DFT results

GaAs (space group F-43m), As-site Ge impurity at the Lomer edge dislocation with Ga core, Burgers vector 1/2⟨110⟩, line along ⟨110⟩, glide plane (001), core structure: 5/7 ring, one defect per 16.0 Å of line
functional: r2SCAN
remark: this method missed its lab check in Si; may be much too strong, as the cell's other dislocations add to the shear; includes the potential of a charged line, which depends on the cell; the crystal between the cell's cores is strongly sheared
dislocation binding energy for a Fermi level 0.24 eV above the valence band maximum, positive if attractive: 0.27 eV
dislocation binding energy for a Fermi level 0.37 eV above the valence band maximum, positive if attractive: 0.27 eV

a-InGaZnO (In:Ga:Zn = 3:1:1), In atom (bonded to 5 O; 3.84 Å from the defect) at an O vacancy holding one H (charge -1; as H on metal; the missing O was bonded to 2 In and 2 Zn; nearest metals Zn at 1.7 Å, In at 1.9 Å, Zn at 2.2 Å, In at 2.4 Å and Zn at 3.3 Å)
functional: LAK on r2SCAN geometries
remark: such values missed their lab check, which had only other elements; a learned potential made the glass; it may ionize in a larger cell; metals trap two of the electrons, and in HSE06 such forms are almost never as stable as charge +1
¹¹⁵In quadrupolar coupling constant C_Q: 179 MHz

anatase-phase TiO2 (space group I41/amd) with 3.12% of the Ti atoms replaced by Hf (9.1×10²⁰ cm⁻³), neutral dopants on a regular lattice, r2SCAN cell of the dopant-free crystal, SOC off
functional: LAK on r2SCAN geometries
remark: the same calculation in HSE06 missed its lab check
calculated Δ(EC − EV) on doping for the host-like band edges: 0.032 eV

alpha-Al2O3, Re_Al defect, N↑ − N↓ equivalent to 1 μB at q = +3 and 2 μB at q = +2
functional: r2SCAN + one-dimensional multiphonon theory with HSE06 coupling
remark: the repulsion is overstated; such values missed their lab check badly, and real capture can be far faster
direct multiphonon-emission cross section for valence-band hole capture at room temperature, q = +2: 5e-22 cm²

fluorinated monoclinic HfO2(-111), with 18.3 F per nm², O atom (bonded to C and Si; one of 2 alike) of intact adsorbed Si(OEt)4, coverage 0.76 per nm²
functional: PBEsol ΔSCF on r2SCAN+rVV10 geometries
remark: not checked against measurements; the surface is metastable, as it has a lower form; a bond of the surface opens
O 1s XPS chemical shift with respect to gaseous tetraethyl orthosilicate (O bonded to C and Si): 1.55 eV

reaction Al(N(CH3)2)I2* → AlI2* + N(CH3)2* on Al/Cu-terminated η2-CuAl(001) (axes b < c < a)
functional: harmonic transition-state theory on optB88-vdW//rev-vdW-DF2
remark: the same calculation in rev-vdW-DF2 missed its lab check on barriers; the saddle has no imaginary mode on a rigid slab
log10 k_fwd (s⁻¹) at 200 °C: 4.7
log10 k_fwd (s⁻¹) at 300 °C: 6.3
log10 k_fwd (s⁻¹) at 400 °C: 7.4
log10(k_rev/s⁻¹) at 300 °C, per site at unit coverages: 9.6
log10 of the reactive sticking probability at 300 °C: 0.0

low-density a-SiO2, reaction Si-O + NH3 → Si-NH2 + H-O of one molecule with one Si-O bond, attack on the Si of an SiO4 unit at one 1.63 Å bond chosen for a low saddle point, leaving O shared by 2 Si with a bridging angle of 125°
functional: rev-vdW-DF2 on r2SCAN+rVV10 geometries
remark: the same calculation in r2SCAN+rVV10 missed its lab check on reaction energies; the glass is a bond-switching model
ΔEr with respect to the isolated gas molecule and the empty glass host (exothermic if < 0): 0.19 eV

In2O3 with an amorphous structure, O atom (bonded to 4 In at 2.12 to 2.23 Å) (the lower in coupling of 2 such), quenched structure 7, no defects
functional: LAK on r2SCAN geometries
remark: such values missed their lab check; a learned potential made the glass
oxygen-17 quadrupolar coupling C_Q: -1.63 MHz

Mg at a Σ = 13 (31-40)[0001] symmetric tilt GB in hexagonal close-packed Ru, 1 solute atom per 0.83 nm²
functional: RPBE
remark: only its sign in r2SCAN was checked against measurements; the host has moments that may be an artifact
ΔW_sep per solute atom (Rice-Wang), as-cleaved solute site, negative for embrittlement: -0.62 eV

borophosphosilicate glass with three B and two P to 14 Si (modelled as Si28B6P4O75), reaction B-O + HBr → B-Br + H-O of one molecule with one B-O bond, at one 1.36 Å bond picked as typical, with the attacked B bonded to 3 O, and the leaving O to 1 B and 1 Si at an angle of 137° to the bond
functional: r2SCAN+rVV10
remark: barely checked against measurements; the glass is a bond-switching model; probably about 0.2 eV too low, to judge by coupled cluster on molecules; the attacked bond doesn't fully break
ΔE‡ (relative to the separated gas molecule and glass): 1.16 eV
activation energy relative to the molecule's lowest-energy state next to the bond: 1.04 eV

Sc(N(CH3)2)3 adsorbed on Al/Sc-terminated Al3Sc(111) precovered with 5.4 C2H5 per nm², 2.03 nm² cell
functional: optB88-vdW//rev-vdW-DF2
remark: the same calculation in rev-vdW-DF2 missed its lab check on clean surfaces; it binds differently on the clean surface
E_ads − E_ads(clean surface), positive if weaker: 1.73 eV

polar orthorhombic (Pca21) HfO2 with Si on 6.25% of the cation sites and Sn on 6.25% of the cation sites, σ = 0, Hf28Si2Sn2O64 SQS (one configuration), monodomain, direction 1 = longest axis, direction 3 = +P defined from the fluorite structure
functional: PBEsol
remark: not checked against measurements; the polar phase is strongly distorted
e33: -2.22 C/m²
e31: -2.47 C/m²
e32: -1.38 C/m²
e15: -0.45 C/m²
e24: 0.84 C/m²